First-principles data

| Crystal | Case | Method | Remark | Result |
|---|---|---|---|---|
| monoclinic hafnium oxide | pair made of nitrogen on the oxygen site and an oxygen vacancy defect, charge +3, on the O site with 3 Hf at 2.04 to 2.14 Å, atom: N with 1 O at 1.53 Å and 3 Hf at 2.15 to 2.33 Å, part of the defect | PBEsol ΔSCF on r²SCAN geometries | such values missed their lab check | core-level N 1s binding-energy shift (relative to N on O's site at charge -1) 3.09 eV |
| [NbO(OH)₃(H₂O)₂](aq) + C₆H₆O₂ ⇌ [NbO(C₆H₅O₂)(OH)₂(H₂O)](aq) + 2 H₂O | ligand, in any protonation state: catecholate | LC-ωPBE-D3(BJ)/SMD//B3LYP-D4 with no outer waters | not checked against measurements, and ωB97M-V/SMD's mean absolute error on binding constants is 8.1 log units | log10 of the equilibrium constant at 25 °C 3.4 |
| isolated neutral F–As atom pair | lowest electronic state found, head-on collision, vs. center-of-mass energy | scalar-relativistic CCSD(T) | not checked against measurements | distance of closest approach (at 1 eV) 1.334 Å; distance of closest approach (at 3 eV) 1.288 Å; distance of closest approach (at 10 eV) 1.183 Å; distance of closest approach (at 30 eV) 1.036 Å; distance of closest approach (at 100 eV) 0.837 Å; distance of closest approach (at 300 eV) 0.627 Å |
| Ge(001)-(2×1) with no spectator adsorbates around the reaction site | reaction SiH2Cl* → SiH2* + Cl* (decomposition of an adsorbed fragment; the group's Cl moves to a surface Ge atom that is three or more bonds from its site, and its Si atom bonds to a surface Ge atom that is two bonds from its site) at the two atoms of one dimer (Ge-SiH2Cl and Ge-Cl), 2.56 nm² slab cell | r²SCAN+rVV10 | a state with two lone dangling bonds may have a lower, spin-polarized form; other bonds change too | zero-point correction to the reaction energy -0.02 eV |